First-principles data

Crystal & Space group & System & measured & Theory & Remark & Result \\
\hline
HfSiS & P4/nmm, #129 & - & - & GGA-PBEsol & without LO-TO splitting & highest optical phonon frequency at Γ 376 cm^-1 \\
YPt2Si2 & P4/nmm & - & - & SCAN & doubtful: it includes the strain energy of another functional's geometry & heat of formation -1.34 eV/atom \\
InKCs2I6 & Fm-3m, #225 & -2.4% (001) biaxial strain & - & r²SCAN & doubtful & hole effective mass (harmonic mean over directions) 1.095 m0 \\
β-Hg & I4/mmm & - & Hg (solid, R-3m): Young's modulus = 27.4 GPa (83 K) & optB88-vdW & doubtful: it relaxed to a cell whose proportions differ from the given one's by over 8% & density of states within about 0.2 eV of the Fermi energy 0.193 states/eV per atom; mean magnitude of the group velocity on the Fermi surface 9.445 10⁵ m/s; Voigt–Reuss–Hill shear modulus 3.13 GPa; Young's modulus E in the Hill approximation 8.75 GPa; elastic stiffness c11 15.69 GPa; elastic stiffness c12 13.20 GPa \\